Computed values

Ga3 O2 Sc6 [I4/mmm] was studied in r2SCAN+rVV10, where its enthalpy of formation equals -1.56 eV/atom.